Computed values

tetragonal TaWMo2 (P4/mmm), neutral Ta_W, 32-site supercell by DFT-HSE06 => density of states within about 0.4 eV of the Fermi energy 0.392 states/eV per atom
SrRh2SiGe (Cmme), Al substituting for Si, 1 in 6 by DFT-PBEsol => density of states within about 0.4 eV of the Fermi energy 0.472 states/eV per atom
tetragonal TiPd5Sb (P4/mmm), neutral Pd_Sb, 28-site supercell by DFT-HSE06 => density of states within about 0.4 eV of the Fermi energy 0.169 states/eV per atom
orthorhombic PbO2 (Pnma), Si_Pb, 1 of 8 replaced by DFT-PBEsol (remark: doubtful: the average over energy may be far from the value at the Fermi level itself, and can even change the other way) => density of states within about 0.4 eV of the Fermi energy 0.321 states/eV per atom
hexagonal Ca5Ir3O12 (P-62m), Fe_Ir, 1 of 6 replaced by DFT-PBEsol (remark: doubtful: the cells may be in different spin or electronic states, so their differences needn't come from the stated change) => density of states within about 0.4 eV of the Fermi energy 0.404 states/eV per atom
rhombohedral Fe3IrSi4 (R3), neutral Fe_Ir, 32-site supercell by TM => density of states within about 0.4 eV of the Fermi energy 0.630 states/eV per atom, spin polarisation near the Fermi level 22.31 %, cell spin magnetic moment 3.042 μ_B, maximum atom-resolved spin moment 0.312 μ_B
monoclinic Sc2Cu2Si3 (P21/m) by r²SCAN+D3(BJ) => density of states within about 0.4 eV of the Fermi energy 0.266 states/eV per atom
tetragonal CaPt7Sb2P2 (I4/mmm), In_Sb, 1 of 4 replaced by DFT-PBEsol => density of states within about 0.4 eV of the Fermi energy 0.350 states/eV per atom
trigonal ZrRhAs (P31m), neutral V_Zr, 27-site supercell by DFT-PBEsol (remark: doubtful: the average over energy may be far from the value at the Fermi level itself, and can even change the other way) => density of states within about 0.4 eV of the Fermi energy 0.630 states/eV per atom
cubic MgRh2Si (Fm-3m), neutral V_Mg, 32-site supercell by DFT-r2SCAN => density of states within about 0.4 eV of the Fermi energy 0.227 states/eV per atom
ZrFe10Si2 (C2/m), Ga substituting for Si, 1 in 4 by SOGGA => density of states within about 0.4 eV of the Fermi energy 0.927 states/eV per atom, spin polarisation near the Fermi level -12.84 %, cell spin magnetic moment 37.38 μ_B, maximum atom-resolved spin moment 2.212 μ_B
monoclinic Ti8C2N3 (C2/m), neutral V_N (site 2 of 2), 26-site supercell by DFT-PBEsol => density of states within about 0.4 eV of the Fermi energy 0.602 states/eV per atom
tetragonal Zr3Pd5 (P4/mmm), neutral Zr_Pd (site 2 of 3), 32-site supercell by r²SCAN+SOC => density of states within about 0.4 eV of the Fermi energy 0.656 states/eV per atom
cubic Y3ZrO (Pm-3m), neutral V_O, 40-site supercell by OFR2 => density of states within about 0.4 eV of the Fermi energy 1.211 states/eV per atom
orthorhombic Ta5NbMo6 (Immm), neutral B_i, 24-site supercell by SG4 => density of states within about 0.4 eV of the Fermi energy 0.653 states/eV per atom
triclinic Y3Co2Sn3 (P-1), Bi_Sn (3-fold site), 1 of 12 replaced by DFT-PBEsol => density of states within about 0.4 eV of the Fermi energy 0.693 states/eV per atom
rhombohedral Ti2SbTe2 (R-3m), neutral Te_i, 35-site supercell by r²SCAN+D3(BJ)+SOC => density of states within about 0.4 eV of the Fermi energy 0.674 states/eV per atom
D022 VAl3, substitutional Bi on the Al site (site 1 of 2), sublattice concentration 1/27 by r²SCAN+SOC (remark: doubtful: the average over energy may be far from the value at the Fermi level itself, and can even change the other way) => density of states within about 0.4 eV of the Fermi energy 0.334 states/eV per atom
CaYAgAl (F-43m), neutral Y vacancy, 32-atom cell by DFT-HSE06 => density of states within about 0.4 eV of the Fermi energy 0.479 states/eV per atom
hexagonal Ta4AuC3 (P63/mmc), In_Au, 16.7% In substitution by DFT-r2SCAN => density of states within about 0.4 eV of the Fermi energy 0.353 states/eV per atom
β-Nb2C (P-31m), B substituting for C (site 1 of 2), 4.17% B by DFT-r2SCAN => density of states within about 0.4 eV of the Fermi energy 0.454 states/eV per atom
orthorhombic ScGe (Cmcm), As_Ge, 25% As substitution by BEEF-vdW => density of states within about 0.4 eV of the Fermi energy 0.452 states/eV per atom
Rh3Cu4 (I4/mmm) by DFT (LDA) => density of states within about 0.4 eV of the Fermi energy 1.002 states/eV per atom
rhombohedral Ti2VMoC4 (R3m), W_V, 1 of 4 replaced by DFT-PBEsol => density of states within about 0.4 eV of the Fermi energy 0.360 states/eV per atom